Within r2SCAN on HSE06 geometries, Pt on Ga's site in wurtzite GaN in P63mc (charge 0, spin 3/2, about C3v symmetry, nucleus: Ga with 4 N at 1.95 to 1.96 Å, 5.17 Å from the atom with the most spin) (remark: the isotropic part lacks core polarization; in a test radical the isotropic part was over 25% off the all-electron value) is found to have a ⁶⁹Ga isotropic hyperfine coupling of -2.01 MHz and a ⁶⁹Ga anisotropic hyperfine parameter b (A∥ = a + 2b) of 0.15 MHz.
A vacancy of Ga in β-Ga2O3 in C2/m (charge -1, spin 1, on the Ga site with 4 O at a mean 1.84 Å, about C2h symmetry, nucleus: Ga with 6 O at 1.93 to 2.10 Å, 3.47 Å from the atom with the most spin, mean of 2 alike) was studied in r2SCAN on HSE06 geometries (remark: the isotropic part lacks core polarization; in a test radical the isotropic part was over 25% off the all-electron value), where its ⁶⁹Ga isotropic hyperfine coupling equals -1.77 MHz and its ⁶⁹Ga anisotropic hyperfine parameter b (A∥ = a + 2b) equals 0.21 MHz.